Computed values

- bare Pt(111), surface Pt atom (bonded to 9 Pt, and to Cl of the adsorbate; level with the adsorbate-free surface's top heavy atom; one of 4 alike) beside the adsorbed product of the step AlCl3 → AlCl2* + Cl*, coverage 0.94 per nm²: r²SCAN+rVV10 (remark: the program warned about the relaxation's electronic state; the product may have lower forms) d_min(Pt–Pt) 2.68 Å, maximum bond distance r_max(Pt–Pt) 3.01 Å, length of the Pt-Cl bond to the adsorbed species 2.48 Å